First-principles data

Within r2SCAN+rVV10, a Si atom (in C3H9Si; bonded to 3 C, and to Pt of the surface) of the adsorbed product of the step SiMe3(NMe2) → SiMe3* + NMe2* on bare Pt(111) (coverage 0.94 per nm²) (remark: the program warned about the relaxation's electronic state; the product may have lower forms) is found to have a bond length Si-C of 1.88 Å, a bond length Si-Pt (to the surface) of 2.34 Å and a height above the adsorbate-free surface's top heavy atom of 2.6 Å. Within r2SCAN+rVV10, a Si atom (in C2H6Si; bonded to 2 C, and to 2 Ru of the surface) of reacted SiMe2Cl2 (split into C2H6Si (on Ru) and 2 × Cl (on Al and Ru)) on bare RuAl (110) substrate (surface concentration Γ = 1.00 nm⁻²) (remark: other products may be lower) is found to have a bond length Si-C of 1.89 Å, a bond length Si-Ru (to the surface) of 2.39 Å and a height above the adsorbate-free surface's top heavy atom of 2.0 Å. A Si atom (in C3H9Si; bonded to 3 C, and to O of the surface) of the adsorbed product of the step O-H* + SiMe3(NMe2) → O-SiMe3* + HNMe2 on Ge(100)-(2×1), with one OH and one H on each dimer, and every OH on the same side of the row (coverage 0.78 per nm²) was studied in r2SCAN+rVV10 (remark: the product may have lower forms), where its bond length Si-C equals 1.86 Å, its bond length Si-O (to the surface) equals 1.66 Å and its height above the adsorbate-free surface's top heavy atom equals 1.3 Å. Within r2SCAN+rVV10, a Si atom (in CH3Cl2Si; bonded to C and 2 Cl, and to Si of the surface) of reacted SiMeCl3 (split into CH3Cl2Si (on Ni and Si) and Cl (on Si)) on pristine (010) facet of Pnma NiSi (smallest lattice constant b) (surface concentration Γ = 0.89 nm⁻²) (remark: the thin slab distorts; the surface is metastable, as it has a lower form; other products may be lower) is found to have a bond length Si-C of 1.85 Å, a shortest bond length Si-Cl of 2.06 Å, a longest bond length Si-Cl of 2.15 Å, a bond length Si-Si (to the surface) of 2.32 Å and a height above the adsorbate-free surface's top heavy atom of 2.4 Å. Within r2SCAN+rVV10, a Si atom (bonded to 3 C and Se; one of 2 alike) of gaseous bis(trimethylsilyl)selenium (Se(SiMe3)2) (molecule in isolation) is found to have a bond length Si-C of 1.87 Å and a bond length Si-Se of 2.29 Å. A Si atom (in C2H6ClSi; bonded to 2 C and Cl, and to O of the surface) of the adsorbed product of the step O-H* + SiMe3Cl → O-SiMe2Cl* + CH4 on hydroxylated α-cristobalite SiO2(101) (single silanols, 4.9 OH/nm²) (surface concentration Γ = 0.61 nm⁻²) was studied in r2SCAN+rVV10 (remark: the product may have lower forms), where its bond length Si-C equals 1.84 Å, its bond length Si-Cl equals 2.11 Å, its bond length Si-O (to the surface) equals 1.63 Å and its height above the adsorbate-free surface's top heavy atom equals 1.2 Å. Within r2SCAN+rVV10, a Si atom (in C3H7Cl2Si; bonded to C and 2 Cl, and to O of the surface) of the adsorbed product of the step O-H* + Si(nPr)Cl3 → O-Si(nPr)Cl2* + HCl on hydroxylated α-Al2O3(0001), with 15.3 bridging OH per nm² (coverage 0.73 per nm²) (remark: the product may have lower forms) is found to have a bond length Si-C of 1.86 Å, a shortest bond length Si-Cl of 2.10 Å, a longest bond length Si-Cl of 2.11 Å, a bond length Si-O (to the surface) of 1.61 Å and a height above the adsorbate-free surface's top heavy atom of 1.8 Å. A Si atom (in C3H9Si; bonded to 3 C, and to N of the surface) of the adsorbed product of the step N-H* + SiMe3(NMe2) → N-SiMe3* + HNMe2 on NH/TiN(111) (1 ML, bulk-continuation N sites) (surface concentration Γ = 1.08 nm⁻²) was studied in r2SCAN+rVV10 (remark: an idealized termination; the product may have lower forms), where its bond length Si-C equals 1.89 Å, its bond length Si-N (to the surface) equals 1.74 Å and its height above the adsorbate-free surface's top heavy atom equals 1.9 Å. Within r2SCAN+rVV10, a Si atom (in C2H6ClSi; bonded to 2 C and Cl, and to 3 Cu of the surface) of reacted SiMe2Cl2 (split into C2H6ClSi (on Cu) and Cl (on Cu)) on bare Cu(111) (coverage 1.14 per nm²) (remark: other products may be lower) is found to have a bond length Si-C of 1.88 Å, a bond length Si-Cl of 2.18 Å, a shortest bond length Si-Cu (to the surface) of 2.45 Å, a longest bond length Si-Cu (to the surface) of 2.71 Å and a height above the adsorbate-free surface's top heavy atom of 2.1 Å. A Si atom (in C4H12NSi; bonded to 2 C and N, and to N of the surface) of reacted SiMe3(NMe2) (split into C4H12NSi (on Al and N) and CH3 (on Al)) on bare AlN (10-10) substrate (surface concentration Γ = 1.08 nm⁻²) was studied in r2SCAN+rVV10 (remark: other products may be lower), where its bond length Si-C equals 1.87 Å, its bond length Si-N equals 1.87 Å, its bond length Si-N (to the surface) equals 1.75 Å and its height above the adsorbate-free surface's top heavy atom equals 1.8 Å.